First-principles data

r²SCAN gives Hf6NO [R-3, rhombohedral] a ΔHf of -1.25 eV/atom.

PBEsol predicts that RuFe3Ga4 [P4/mmm] has a ΔHf of -0.17 eV/atom.

N12 gives Ti4VGe3 [I4/mcm, tetragonal] (remark: doubtful: it includes the strain energy of another functional's geometry) a ΔHf of -0.79 eV/atom.

BLYP gives NbPd3Au5 [Imm2, orthorhombic] (remark: doubtful: it includes the strain energy of another functional's geometry) a ΔHf of -0.05 eV/atom.

HSE06 gives U3O8 [P-62m] (remark: doubtful: it includes the strain energy of another functional's geometry) a ΔHf of -3.40 eV/atom. Experimentally, U3O8 (orthorhombic, Amm2) has a formation enthalpy of -3574.8 kJ/mol (298 K).

PET-MAD-S 1.6 (machine-learned potential) predicts that KAsSeTe [R3m, rhombohedral] has a ΔHf of -0.56 eV/atom.

r²SCAN gives FeIrPtGa [F-43m, cubic] a ΔHf of -0.33 eV/atom.

PBEsol predicts that CsK2MnS4 [I-42m, tetragonal] has a ΔHf of -0.89 eV/atom.

HSE06 predicts that Al2SnGeO7 [Cm, monoclinic] has a ΔHf of -2.30 eV/atom.

r²SCAN gives Ti3WCoAl5 [P4mm, tetragonal] a ΔHf of -0.36 eV/atom.

RPA@r2SCAN gives RhCu7 [Fm-3m, cubic] (remark: doubtful: it includes the strain energy of another functional's geometry) a ΔHf of 0.01 eV/atom.

PBEsol predicts that Ba3Hf2O7 [I4/mmm] has a ΔHf of -3.39 eV/atom.

LDA gives PbAt2 [R-3m, rhombohedral] a ΔHf of -0.67 eV/atom.

PBEsol gives Cr3NbTi2N6 [P3m1] a ΔHf of -1.12 eV/atom.

r²SCAN predicts that Cr3AgS8 [C2/m, monoclinic] (remark: doubtful: it includes the strain energy of another functional's geometry) has a ΔHf of -0.33 eV/atom.

r²SCAN gives PdFeCo6 [Cmmm, orthorhombic] a ΔHf of 0.01 eV/atom.

PBEsol gives CuHfN2 [I41/amd, tetragonal] a ΔHf of -0.75 eV/atom.

MACE-MPA-0 (machine-learned potential) predicts that Zr3Pt3Al2Ga [Amm2, orthorhombic] has a ΔHf of -1.03 eV/atom.

PBEsol gives CaAgAs2 [P4/nmm, tetragonal] a ΔHf of -0.50 eV/atom.

MACE-MPA-0 (machine-learned potential) predicts that Pb2Hg2SSe3 [R3m, rhombohedral] has a ΔHf of -0.27 eV/atom.

LAK gives Co4AuSn5 [P4/mmm, tetragonal] (remark: doubtful: it includes the strain energy of another functional's geometry) a ΔHf of 0.45 eV/atom.

LDA gives Ba3ScO [Pm-3m, cubic] a ΔHf of -0.87 eV/atom.

PBEsol gives Ge4SSe2Te [P2/m, monoclinic] a ΔHf of -0.18 eV/atom.

HSE06 predicts that MgCd3Ta2Pd18 [I4mm, tetragonal] has a ΔHf of -0.55 eV/atom.